compound & space group & system & method & density of states within about 0.2 eV of the Fermi energy [states/eV per atom] \\
\hline
SnTi₃(111) & Pm3̄m & d_slab = 9.6 Å & DFT-LDA & 1.471 \\
CN₂Ta₃(010) & Ama2 & d_slab = 4.5 Å & DFT (PBEsol) & 0.890 \\